Calculated properties

Compound & Space group & System & Functional & Mean outward shift of the defect site's first shell of neighbours [Å] & Largest shift of a host atom [Å] \\
\hline
BaHf4S8 & R-3m & neutral Hf vacancy (site 1 of 2), 26-atom cell & DFT (r2SCAN) & -0.024 & 0.291 \\
PrNi4Cd & F-43m & neutral Pr on the Cd site (Pr_{Cd}), 24-atom simulation cell & DFT (PBEsol) & 0.009 & 0.073 \\
K2Ag2ZrS4 & C2 & neutral S vacancy (V_{S}), 36-atom simulation cell & DFT (PBEsol) & -0.386 & 0.812 \\
Ba2Mg3Al & R-3m & neutral Al vacancy (V_{Al}), 24-atom simulation cell & DFT (r2SCAN) & 0.203 & 0.211 \\
CaCo3V4O12 & Im-3 & neutral Co on the vanadium site (Co_{V}), 40-atom simulation cell & DFT (r2SCAN) & 0.004 & 0.083 \\
CsAuI4O12 & C2 & neutral O vacancy (V_{O}) (site 4 of 6), 36-atom simulation cell & DFT (PBEsol) & -0.044 & 0.510 \\
willemite-II Si3N4 & - & neutral N vacancy (V_{N}), 28-atom simulation cell & DFT (r2SCAN) & -0.049 & 0.071 \\
Li2TaO3 & C2/m & neutral Ta vacancy (V_{Ta}), 36-atom simulation cell & DFT (r2SCAN) & 0.124 & 0.330 \\
In3GaAl3P7 & Cm & neutral P vacancy (V_{P}) (site 7 of 7), 42-atom simulation cell & DFT (r2SCAN) & -0.310 & 0.513 \\
Zn3Se2Te & P3m1 & neutral Se on the Te site (Se_{Te}), 24-atom simulation cell & DFT (r2SCAN) & -0.121 & 0.139 \\
Fe3Al5 & P4/mmm & neutral Fe vacancy (V_{Fe}) (site 1 of 2), 32-atom simulation cell & DFT (PBEsol) & -0.064 & 0.079 \\
La2O & P4/mmm & neutral O vacancy (V_{O}), 24-atom simulation cell & DFT (r2SCAN) & 0.115 & 0.147 \\
InGa2AlAs4 & Pmm2 & neutral As vacancy (next to 2 Al and 2 In), 32-atom cell & DFT (r2SCAN) & -0.192 & 0.567 \\
Ti10CuSb5 & C2 & neutral Ti vacancy (V_{Ti}) (6-fold site), 32-atom simulation cell & DFT (r2SCAN) & -0.117 & 0.182 \\
Ta3W4 & I4/mmm & neutral Ta vacancy (V_{Ta}) (14-fold site), 35-atom simulation cell & DFT (r2SCAN) & -0.025 & 0.091 \\
URuSn & P31m & neutral Ru vacancy (V_{Ru}) (next to 6 Sn and 3 U), 27-atom simulation cell & DFT (PBEsol) & -0.049 & 0.187 \\